Computed values

With PBEsol on HSE06 geometries, we obtain for Ti on Hf's site next to a vacancy of O in HfO2 (Pca21) (charge -2, spin 1, on the O site with 4 Hf at a mean 2.18 Å, about C1 symmetry, nucleus: O with 3 Hf at 2.02 to 2.15 Å, 3.5 Å from the atom with the most spin) (remark: the electron may be partly the host's own) an a_iso(¹⁷O) of -3.88 MHz, an anisotropic part b of the ¹⁷O hyperfine interaction (A∥ = a_iso + 2b) of -1.12 MHz, a ¹⁷O quadrupole coupling constant of 1.41 MHz and a Voronoi spin population of the atom of 0.028 electrons.
With PBEsol on HSE06 geometries, we obtain for a tungsten interstitial defect in corundum (aluminum(III) oxide) (charge +2, spin 1, about S6 symmetry, nucleus: O with 4 Al at 1.89 to 2.17 Å and 1 W at 2.08 Å, 2.08 Å from the atom with the most spin, mean of 6 alike) an a_iso(¹⁷O) of 1.04 MHz, an anisotropic part b of the ¹⁷O hyperfine interaction (A∥ = a_iso + 2b) of 2.63 MHz, a ¹⁷O quadrupole coupling constant of 1.37 MHz and a Voronoi spin population of the atom of 0.086 electrons.
Calculations on a gallium-on-zirconium substitution in baddeleyite (zirconium(IV) oxide) (charge 0, spin 1/2, about C1 symmetry, nucleus: O with 1 Ga at 1.91 Å and 2 Zr at 2.03 to 2.15 Å, 2.74 Å from the atom with the most spin) with HSE (remark: a lower, rearranged state exists) yield an a_iso(¹⁷O) of -3.51 MHz, an anisotropic part b of the ¹⁷O hyperfine interaction (A∥ = a_iso + 2b) of -3.57 MHz, a ¹⁷O quadrupole coupling constant of -2.34 MHz, an asymmetry of the EFG tensor of 0.21, a Voronoi spin population of the atom of 0.018 electrons and a spin-up minus spin-down s occupation in the atom's PAW sphere of 0.001 electrons.